DFT results

low-density a-InGaZnO4 model with ρ = 5.53 g·cm⁻³, O atom (bonded to 2 In and 2 Zn; 2.71 Å from the defect) at an O vacancy holding one H (charge +1; as H on metal; the missing O was bonded to 3 In and 1 Zn; nearest metals In at 1.8 Å, In at 2.5 Å, In at 2.8 Å, In at 2.9 Å and Zn at 3.0 Å) | r2SCAN (remark: such values missed their lab check; a learned potential made the glass) | NQCC C_Q for ¹⁷O -1.43 MHz | EFG asymmetry parameter η 0.65